First-principles data

1. ordered W0.5Mo0.5GeSi (space group Cm, No. 8): HSE density of states within about 0.2 eV of the Fermi level 0.063 states/eV per atom
2. CoB (space group Cmcm, No. 63): r²SCAN density of states within about 0.2 eV of the Fermi level 0.326 states/eV per atom, mean Fermi velocity 3.291 10⁵ m/s, shear modulus (Hill average) 165.8 GPa, Young's modulus (Hill average) 424.1 GPa, Poisson's ratio (Hill average) 0.280, longitudinal speed of sound in a polycrystal 8.450 km/s